{"compound": "Au", "method": "PBEsol+D3", "density of states within about 0.2 eV of the Fermi level [states/eV per atom]": 0.237, "mean Fermi velocity [10⁵ m/s]": 16.44}
{"compound": "wurtzite MgTe(10-10)", "system": "15.8 Å film", "method": "PBEsol", "ionization energy [eV]": 5.88}